Computed values

With r²SCAN+D3(BJ), we obtain for a sheet of W2Mo3Se10 (space group Cm) (1 layer) an electron band mass of 0.46 m_e.
Calculations on a (100)-oriented orthorhombic ZrAu3 surface (space group Pmmn, No. 59) (thickness t = 4.8 Å) with r²SCAN yield an electron work function of 4.52 eV.
Calculations on Mg_i× in cubic MgInBi (space group F-43m, No. 216) (supercell of 24 atoms) with TASK (remark: doubtful: the moment doesn't fit the electron count, so bands are partly filled on this k-mesh) yield a net μ_spin per cell of 1.453 Bohr magnetons and a max. atomic spin moment ms of 0.047 Bohr magnetons.
Calculations on tetragonal Nb4MoNi (space group P4/mmm, No. 123) with SOGGA yield an electronic DOS in a window of about ±0.4 eV centered on the Fermi energy of 0.984 states/eV per atom.